| Formula | Case | Functional | Bond length C-H [Å] | Bond length C-Ga [Å] | Height above the adsorbate-free surface's top heavy atom [Å] |
|---|---|---|---|---|---|
| α-cristobalite SiO2(101) with 4.9 Q³ silanols/nm² | C atom (bonded to 3 H and Ga; one of 3 alike) of intact adsorbed GaMe3, adsorption density 0.61 nm⁻² | r2SCAN+rVV10 | 1.09 | 1.97 | 2.8 |